## MgCd₃Hg₂S₆ (space group Cm), Ga_Hg defect (site 1 of 2), 1 of 6 replaced
DFT (PBEsol) results
substitution energy: -0.48 eV

## (100) In₄GeS₃ surface (space group Pmmn), 13.9 Å thin film
hybrid DFT (HSE06) results
remark: doubtful: this k-mesh is coarse for a metal
E_vac − EF: 3.78 eV

## UNi₂Si₂ (space group Fmmm), Ga_Si defect, 1 of 12 replaced
DFT (PBEsol) results
length of lattice vector a: 5.545 Å
unit-cell edge length b: 5.540 Å
cell parameter along the c axis: 9.400 Å
average of the 5 shortest interatomic distances from the doping site: 2.372 Å
relative variation of the volume per atom: 0.714 %

## (0001) AgCu₈ surface (space group R3̄), 12.5 Å thin film
r2SCAN+D4 results
E_vac − EF: 4.76 eV

## (101̄0) Sr₂MgS₃ surface (space group P3̄m1), 14.0 Å thin film
DFT (r2SCAN) results
VBM depth below vacuum: 4.47 eV

## BaSr2Hf3O9 (space group P4/mmm), neutral Hf vacancy (site 2 of 2), 30-atom cell
B3LYP results
calculated width of the largest electronic gap close to EF: 3.444 eV
calculated HOMO-LUMO energy gap ΔEHL: 1.107 eV
net μ_spin per cell: 4 Bohr magnetons
largest local magnetic moment (spin contribution): 0.636 Bohr magnetons

## Cr4N (space group Fdd2), (010) surface, 9.2 Å film
DFT-LDA results
remark: doubtful: it includes the strain energy of another functional's geometry
specific surface energy: 3.23 J m⁻²

## (100) Sc₂ZrAl₅ surface (space group I4/mmm), 6.1 Å thin film
mBEEF results
E_vac − EF: 3.96 eV

## Mg₄IrRh₃ (space group R3̄m), Al_Mg defect (next to 3 Ir and 5 Rh), 1 of 16 replaced
r2SCAN+rVV10 results
remark: doubtful: it includes the strain energy of another functional's geometry
substitution energy: -1.82 eV

## (110) ZrRuRhGa surface (space group F4̄3m), 8.8 Å thin film
SCAN+rVV10 results
remark: doubtful: it includes the strain energy of another functional's geometry
specific surface energy: 2.41 J m⁻²

## (110) Ti₃CrRu₄ surface (space group P4/mmm), 6.4 Å thin film
DFT (PBEsol) results
calculated Eg: 0.00 eV

## orthorhombic CsPbCl3 (space group Pnma)
DSH results
calculated width of the largest electronic gap close to EF: 4.100 eV
calculated HOMO-LUMO energy gap ΔEHL: 4.100 eV

## TiMnRhGe (space group F4̄3m)
DFT (PBEsol) results
atomic volume: 12.9 Å3/atom

## Nb₆IrSn (space group Pm3̄)
DFT (PBEsol) results
electronic density of states near the Fermi level (within about 0.4 eV): 1.039 states/eV per atom

## Y₅Sn₃ (space group I4/mcm)
hybrid DFT (HSE06) results
calculated Eg: 0.00 eV

## (101) BaAl₂Te₄ surface (space group P4/nbm), 7.8 Å thin film
hybrid DFT (HSE06) results
mean NN distance: 2.673 Å
slab thickness between the outermost nuclei: 7.149 Å
minimum interatomic distance: 2.441 Å